compound  space group  system  theory  remark  Seebeck coefficient at 900 K and a carrier concentration of 1e+18 cm⁻³ [μV K⁻¹]  Seebeck coefficient at 900 K and a carrier concentration of 1e+19 cm⁻³ [μV K⁻¹]  Seebeck coefficient at 900 K and a carrier concentration of 1e+20 cm⁻³ [μV K⁻¹]  Seebeck coefficient at 900 K and a carrier concentration of 1e+21 cm⁻³ [μV K⁻¹]
CaCu₄P₂  P4₂/mnm, #136  hole carriers  r²SCAN with spin–orbit coupling  The undoped crystal's own electrons and holes change the coefficient by 10 μV/K or more up to 10²¹ per cm³ at 300 K, up to 10²¹ at 600 K and up to 10²¹ at 900 K, and the second set's often at heavier doping and lower temperature too. Those values, of which some even have their sign reversed, hang on the overlap, and on giving electrons and holes the same relaxation time. r2SCAN can close a real gap  -16  -16  -15  -13
Ba₂BiNdO₆  C2/m, #12  negative charge carriers (e⁻)  r²SCAN with spin–orbit coupling  -  -594  -398  -223  -93